Computed values

compound	space group	system	method	calculated bandgap energy [eV]	expt.
CoPd4Zn	P4/mmm	at 3 GPa	DFT-LDA	0.0	-
CoFePdNi	#10	-	PBEsol+DMFT	0.0	-
BaCr2GaO8	#147	no spin	TM	0.0	-
In2GaAlSb4	Amm2	-	DFT (r2SCAN)	0.2	-
La5CSe4	#79	-	hybrid DFT (HSE06)	0.0	-
RePtS3Se	#156	-	DFT (r2SCAN)	0.0	-
Li4ZrS4	#121	-	DD-RSH-CAM	4.8	-
Sr3SiH2	#63	-	ωB97X	4.6	-
low cristobalite (SiO2)	-	-	DFT (r2SCAN)	6.3	SiO2 (quartz, P3121): band gap 9.0 eV (approximate)
TiSn3S6Se2	C2	-	HSE03	0.8	-
Ta2CrAg	#123	-	PBEsol+DMFT	0.0	-
Ca2AuO2I	#166	+0.75% biaxial strain in the (10-10) plane	hybrid DFT (HSE06)	2.8	-